Calculated properties

[a mean-field microkinetic model on optB88-vdW//rev-vdW-DF2 (worse than guessing on published processes)] Mo-on-Mo(110) thermal ALD with bis(η5-cyclopentadienyl)dihydridomolybdenum dosed before H₂O₂ in each cycle, doses: 10 Pa for 2 s then 100 Pa for 10 s, with 5 s purges (remark: this model missed its lab check; the model has no sink for the precursor's carbon, so any that stays limits growth; saturation is unsure, as dense layers rebuild the surface; self-limited growth): net areal density of Mo atoms added per cycle at 400 °C = 1.6 atoms/nm²